According to DFT-r2SCAN, cleavage fracture along a (-111) sheet of H_i defects in HfO₂ (hafnium dioxide) (space group P2₁/c) (baddeleyite structure, axes a < b < c, β = 100°, 4.57 H per nm² or 2 per primitive cell of the plane, neutral cell, cut between atomic planes 0.67 Å apart, with O outermost on both sides, with H in the crystal before cleaving) has a Bader charge of H (the lower of its 2 distinct values) of -0.05 e, a Bader charge of H (the higher of its 2 distinct values) of 0.03 e, a shortest H-H distance of 0.741 Å and an expansion normal to the sheet of 0.06 Å. According to DFT-r2SCAN, one additional H atom incorporated in an amorphous Ti₄₇N₃₃O₂₀ matrix (individual cell, minimum-energy site, local environment: Ti at 1.84, 1.92, 1.95, 2.19 Å) (remark: a learned potential made the glass) has a Bader charge of H of -0.65 e, a rough partial volume of H of 0.8 Å³ and a largest displacement of a host atom (one of N) of 0.10 Å.